Pb4SSe2Te [R3m] was studied in PET-OMat-S (machine-learned potential), where its heat of formation equals -0.51 eV atom⁻¹.
Within AM05, La3YAl8 [P3m1, #156] (remark: doubtful: it includes the strain energy of another functional's geometry) is found to have a heat of formation of -0.48 eV atom⁻¹.